{"formula": "ferroelectric LiNbO3", "sg": "R3c", "case": "(11-20) surface, 5.2 Å film", "xc": "DFT (LDA)", "electron affinity [eV]": 3.08, "experiment": "LiNbO3 (R3c): electron affinity = 1.5 eV"}